C6H14Cr3N2O10 (P-1) by r2SCAN+U+rVV10 => avg. Bader charge (N) -1.08 e, avg. Bader charge (H) 0.17 e, avg. Bader charge (Cr) 2.18 e, avg. Bader charge (C) 0.26 e, avg. Bader charge (O) -0.83 e
Ca2PdZn2 (C2/c) by DFT-r2SCAN => avg. Bader charge (Ca) 1.34 e, avg. Bader charge (Pd) -1.49 e, avg. Bader charge (Zn) -0.59 e
MgZnGa (C2/m) by DFT-r2SCAN => avg. Bader charge (Mg) 1.58 e, avg. Bader charge (Zn) -0.67 e, avg. Bader charge (Ga) -0.91 e
Ca4LaPd5 (P4/mmm) by DFT-r2SCAN => avg. Bader charge (Ca) 1.34 e, avg. Bader charge (La) 1.38 e, avg. Bader charge (Pd) -1.35 e
YbAg (Pnma) by DFT-r2SCAN => avg. Bader charge (Yb) 1.27 e, avg. Bader charge (Ag) -1.27 e
LiReCl6 (C2/m) by r2SCAN+rVV10 => avg. Bader charge (Li) 0.90 e, avg. Bader charge (Re) 1.97 e, avg. Bader charge (Cl) -0.48 e
ThCu2Si2 (I4/mmm) by DFT-r2SCAN => avg. Bader charge (Th) 1.78 e, avg. Bader charge (Cu) -0.34 e, avg. Bader charge (Si) -0.56 e
Y2Fe5C4 (Fmmm) by DFT-r2SCAN => avg. Bader charge (Y) 1.60 e, avg. Bader charge (Fe) 0.45 e, avg. Bader charge (C) -1.36 e
Fe4Al3 (I4/mmm) by DFT-r2SCAN => avg. Bader charge (Fe) -0.79 e, avg. Bader charge (Al) 1.05 e
Ca8Rh2In (C2) by DFT-r2SCAN => avg. Bader charge (Ca) 1.09 e, avg. Bader charge (Rh) -3.09 e, avg. Bader charge (In) -2.53 e
In4IBr3 (Cmmm) by r2SCAN+rVV10 => avg. Bader charge (In) 0.69 e, avg. Bader charge (I) -0.62 e, avg. Bader charge (Br) -0.72 e
Ca2In3Si2 (C2/m) by DFT-r2SCAN => avg. Bader charge (Ca) 1.34 e, avg. Bader charge (In) -0.20 e, avg. Bader charge (Si) -1.04 e
Y3Ir2Si3 (Cmcm) by DFT-r2SCAN => avg. Bader charge (Y) 1.65 e, avg. Bader charge (Ir) -1.83 e, avg. Bader charge (Si) -0.43 e
Ti3PdC2 (P63/mmc) by DFT-r2SCAN => avg. Bader charge (Ti) 1.64 e, avg. Bader charge (Pd) -1.07 e, avg. Bader charge (C) -1.93 e
LaZn2AlGe (P4/nmm) by DFT-r2SCAN => avg. Bader charge (La) 1.45 e, avg. Bader charge (Zn) -0.61 e, avg. Bader charge (Al) 0.74 e, avg. Bader charge (Ge) -0.96 e
Zr2Ti3Ge4 (P21/c) by DFT-r2SCAN => avg. Bader charge (Zr) 1.38 e, avg. Bader charge (Ti) 1.19 e, avg. Bader charge (Ge) -1.59 e
Ca2NiPtO6 (P21/c) by r2SCAN+U => avg. Bader charge (Ca) 1.61 e, avg. Bader charge (Ni) 1.40 e, avg. Bader charge (Pt) 1.87 e, avg. Bader charge (O) -1.08 e
Hf3V2Al6 (Pmmn) by DFT-r2SCAN => avg. Bader charge (Hf) 1.07 e, avg. Bader charge (V) 0.09 e, avg. Bader charge (Al) -0.57 e
CaRu2Ge2 (Fddd) by DFT-r2SCAN => avg. Bader charge (Ca) 1.48 e, avg. Bader charge (Ru) -0.69 e, avg. Bader charge (Ge) -0.05 e
Ca2Zn2Sn (Cmmm) by DFT-r2SCAN => avg. Bader charge (Ca) 1.33 e, avg. Bader charge (Zn) -0.65 e, avg. Bader charge (Sn) -1.37 e
Sr6CaSn3N2 (Cmmm) by DFT-r2SCAN => avg. Bader charge (Sr) 1.32 e, avg. Bader charge (Ca) 1.36 e, avg. Bader charge (Sn) -1.75 e, avg. Bader charge (N) -2.03 e
MgAu14Zn (P4/mmm) by DFT-r2SCAN => avg. Bader charge (Mg) 1.65 e, avg. Bader charge (Au) -0.17 e, avg. Bader charge (Zn) 0.73 e
RbIrH2Cl8 (P-1) by r2SCAN+rVV10 => avg. Bader charge (Rb) 0.89 e, avg. Bader charge (Ir) 1.39 e, avg. Bader charge (H) 0.38 e, avg. Bader charge (Cl) -0.38 e
CsNaMoS4 (P21/m) by r2SCAN+rVV10 => avg. Bader charge (Cs) 0.84 e, avg. Bader charge (Na) 0.88 e, avg. Bader charge (Mo) 1.61 e, avg. Bader charge (S) -0.83 e
Li2TlPSe4 (I-42m) by r2SCAN+rVV10 => avg. Bader charge (Li) 0.89 e, avg. Bader charge (Tl) 0.56 e, avg. Bader charge (P) 0.55 e, avg. Bader charge (Se) -0.72 e
La2RuAu3Al4 (P-4m2) by DFT-r2SCAN => avg. Bader charge (La) 1.59 e, avg. Bader charge (Ru) -1.70 e, avg. Bader charge (Au) -2.64 e, avg. Bader charge (Al) 1.61 e
NaLiMnCl4 (Imma) by r2SCAN+U => avg. Bader charge (Na) 0.87 e, avg. Bader charge (Li) 0.91 e, avg. Bader charge (Mn) 1.46 e, avg. Bader charge (Cl) -0.81 e
Si2BAs (I-42d) by DFT-r2SCAN => avg. Bader charge (Si) 1.75 e, avg. Bader charge (B) -2.08 e, avg. Bader charge (As) -1.43 e
Cs2ZrCl6 (Fm-3m) by r2SCAN+rVV10 => avg. Bader charge (Cs) 0.88 e, avg. Bader charge (Zr) 2.45 e, avg. Bader charge (Cl) -0.70 e
ungemachite (K3Na8Fe(NO3)2(SO4)6·6H2O) by r2SCAN+U+rVV10 => avg. Bader charge (K) 0.89 e, avg. Bader charge (Na) 0.90 e, avg. Bader charge (Fe) 2.04 e, avg. Bader charge (N) 0.88 e, avg. Bader charge (H) 0.63 e, avg. Bader charge (S) 4.08 e
MoPt6In (P4/mmm) by DFT-r2SCAN => avg. Bader charge (Mo) 1.30 e, avg. Bader charge (Pt) -0.40 e, avg. Bader charge (In) 1.08 e
SrMg2Au (Cmcm) by DFT-r2SCAN => avg. Bader charge (Sr) 1.29 e, avg. Bader charge (Mg) 0.94 e, avg. Bader charge (Au) -3.17 e